First-principles data

Q: What does rev-vdW-DF2 give for NH2 adsorbed on the (211) face of rhodium after preadsorption of 1.7 C5H4CH3 groups per nm² (cell cross-section 1.78 nm^2) (remark: this method missed its lab check on clean surfaces; the layer has a lower arrangement that the search missed; the clean surface's cell may differ in width)?
A: The E_ads − E_ads(clean surface), positive if weaker is 0.07 eV.

Q: What does rev-vdW-DF2 give for HCOO adsorbed on Mo(321) precovered with 1.2 C6H6 per nm² (1.67 nm² cell) (remark: this method missed its lab check on clean surfaces; the clean surface's cell may differ in width)?
A: The E_ads − E_ads(clean surface), positive if weaker is -0.04 eV.

Task: estimate the r²SCAN+rVV10//rev-vdW-DF2 result for HCHO adsorbed on Ir(111) precovered with 2.9 PF3 per nm² (1.03 nm² cell) (remark: the same calculation in rev-vdW-DF2 missed its lab check on clean surfaces; an adsorbed state may be short-lived).
Answer: E_ads − E_ads(clean surface), positive if weaker 0.03 eV

Q: What does RPBE//rev-vdW-DF2 give for Ru(CO)5 on the (0001) surface of ruthenium precovered with 10.1 hydrogen atoms per nm² (cell cross-section 1.59 nm^2) (remark: the same calculation in rev-vdW-DF2 missed its lab check on clean surfaces; a ligand is bound by another atom than usual; an adsorbed state may be short-lived; it may split as it lands; the search may have missed a lower arrangement of the layer)?
A: The E_ads − E_ads(clean surface), positive if weaker is 0.69 eV.

Task: estimate the optB88-vdW//rev-vdW-DF2 result for Ru(acac)2(CO)2 adsorbed on Al-terminated RuAl(100) precovered with 4.3 C2H5 per nm² (1.61 nm² cell, acac: acetylacetonate) (remark: the same calculation in rev-vdW-DF2 missed its lab check on clean surfaces; it binds differently on the clean surface).
Answer: E_ads − E_ads(clean surface), positive if weaker 2.89 eV

Task: estimate the optB88-vdW//rev-vdW-DF2 result for Al(CH3)2Cl adsorbed on Al-terminated θ-CuAl2(001) precovered with 2.2 Me-amd per nm² (1.83 nm² cell, Me-amd: N,N'-dimethylacetamidinate) (remark: the same calculation in rev-vdW-DF2 missed its lab check on clean surfaces; the layer rearranges into a lower form than its reference; the clean surface's cell may differ in width).
Answer: E_ads − E_ads(clean surface), positive if weaker -0.29 eV

Q: What does rev-vdW-DF2 give for Al(C2H5)3* on Al3Ta(110) (Al-terminated) with 7.2 Cl per nm² pre-adsorbed (cell cross-section 1.4 nm^2) (remark: this method missed its lab check on clean surfaces; the surface itself rearranges; the layer rearranges into a lower form than its reference; an adsorbed state may be short-lived; it may split as it lands; may include a further rebuilding of the surface; it binds differently on the clean surface)?
A: The E_ads − E_ads(clean surface), positive if weaker is 0.59 eV.

Q: What does rev-vdW-DF2 give for CH3 on CoSi2(111), Si-terminated, precovered with iPr-amd (1.3 nm⁻²) (1.49 nm² cell, iPr-amd: N,N'-diisopropylacetamidinate) (remark: this method missed its lab check on clean surfaces; the clean surface's cell may differ in width)?
A: The E_ads − E_ads(clean surface), positive if weaker is 0.10 eV.

Task: estimate the RPBE//rev-vdW-DF2 result for NbBr5 adsorbed on Si-terminated NbSi2(10-12) with 13.7 × 10¹⁴ atoms/cm² of predeposited Si (cell cross-section 1.53 nm^2) (remark: the same calculation in rev-vdW-DF2 missed its lab check on clean surfaces; the surface itself rearranges; an adsorbed state may be short-lived; it may split as it lands; the layer has a lower arrangement that the search missed).
Answer: E_ads − E_ads(clean surface), positive if weaker 0.76 eV

Task: estimate the r²SCAN+rVV10//rev-vdW-DF2 result for the SiHCl2 adsorbate on a tetragonal WSi2(112) slab with Si termination and a pre-existing F adlayer of 14.5 atoms nm⁻² (cell cross-section 1.24 nm^2) (remark: the same calculation in rev-vdW-DF2 missed its lab check on clean surfaces; the surface itself rearranges; the layer rearranges into a higher form than its reference, and a lower one may exist; an adsorbed state may be short-lived; the layer has a lower arrangement that the search missed; may include a further rebuilding of the surface).
Answer: E_ads − E_ads(clean surface), positive if weaker 0.72 eV

Q: What does rev-vdW-DF2 give for CH3 on NiAl(110) (Al/Ni termination) precovered by 1,4-diisopropyl-1,4-diazabutadiene at 1.2 per nm² (1.64 nm² cell, iPr-dad: 1,4-diisopropyl-1,4-diazabutadiene) (remark: this method missed its lab check on clean surfaces; the clean surface's cell may differ in width)?
A: The E_ads − E_ads(clean surface), positive if weaker is -0.01 eV.

Task: estimate the RPBE//rev-vdW-DF2 result for TiBr4 adsorbed on Al-terminated Al3Ti(110) precovered with 7.1 Br per nm² (1.4 nm² cell) (remark: the same calculation in rev-vdW-DF2 missed its lab check on clean surfaces; the surface itself rearranges; the program warned about an electronic state; the layer has a lower arrangement that the search missed; may include a further rebuilding of the surface; it binds differently on the clean surface).
Answer: E_ads − E_ads(clean surface), positive if weaker 1.26 eV

Task: estimate the optB88-vdW//rev-vdW-DF2 result for SiH3SiHSiH3 adsorbed on Si-terminated C54-TiSi2(111) precovered with 1.7 C6H6 per nm² (1.82 nm² cell) (remark: the same calculation in rev-vdW-DF2 missed its lab check on clean surfaces; an adsorbate has partly split; the clean surface's cell may differ in width).
Answer: E_ads − E_ads(clean surface), positive if weaker 0.00 eV

Task: estimate the rev-vdW-DF2 result for SiH2Cl adsorbed on Si-terminated MnP-type RhSi(011) (axes b < a < c) precovered with 4.4 CH2CHCH2 per nm² (cell cross-section 1.58 nm^2) (remark: this method missed its lab check on clean surfaces; the layer rearranges into a higher form than its reference, and a lower one may exist; an adsorbed state may be short-lived).
Answer: E_ads − E_ads(clean surface), positive if weaker 0.79 eV

Q: What does optB88-vdW//rev-vdW-DF2 give for SiH4 adsorbed on Ni/Si-terminated NiSi(111) precovered with 1.9 (EtCp) per nm² (1.54 nm² cell) (remark: the same calculation in rev-vdW-DF2 missed its lab check on clean surfaces; an adsorbed state may be short-lived; the clean surface's cell may differ in width)?
A: The E_ads − E_ads(clean surface), positive if weaker is -0.07 eV.

Task: estimate the r²SCAN+rVV10//rev-vdW-DF2 result for SiH2CH3 on CoSi(100) (Co/Si termination) precovered by 1,4-diisopropyl-1,4-diazabutadiene at 0.6 per nm² (1.56 nm² cell, iPr-dad: 1,4-diisopropyl-1,4-diazabutadiene) (remark: the same calculation in rev-vdW-DF2 missed its lab check on clean surfaces; the energy of spin polarization is rev-vdW-DF2's; the slab's lower magnetic state isn't used; the clean surface's cell may differ in width).
Answer: E_ads − E_ads(clean surface), positive if weaker -0.16 eV

Task: estimate the rev-vdW-DF2 result for the SiHI2 adsorbate on a tetragonal MoSi2(112) slab with Si termination and a pre-existing Cl adlayer of 8.1 atoms nm⁻² (cell cross-section 1.24 nm^2) (remark: this method missed its lab check on clean surfaces; the surface itself rearranges; the layer rearranges into a higher form than its reference, and a lower one may exist; an adsorbed state may be short-lived; the layer has a lower arrangement that the search missed; may include a further rebuilding of the surface).
Answer: E_ads − E_ads(clean surface), positive if weaker 1.64 eV

Q: What does rev-vdW-DF2 give for PtCl2(CO)2 adsorbed on Si-terminated PtSi(011) (axes b < a < c) precovered with 3.8 N(CH3)2 per nm² (cell cross-section 1.58 nm^2) (remark: this method missed its lab check on clean surfaces; an adsorbed state may be short-lived; it may split as it lands; a pose with a barely broken bond is lower; it binds differently on the clean surface)?
A: The E_ads − E_ads(clean surface), positive if weaker is 0.89 eV.

Q: What does rev-vdW-DF2 give for SiH3N(CH3)2 adsorbed on Ni-terminated δ-Ni2Si(100) (axes b < a < c) precovered with 22.9 Ni per nm² (cell cross-section 1.05 nm^2) (remark: this method missed its lab check on clean surfaces; a pose with a barely broken bond is lower; an adsorbed state may be short-lived; it may split as it lands; the clean surface was searched harder than the layer)?
A: The E_ads − E_ads(clean surface), positive if weaker is 0.21 eV.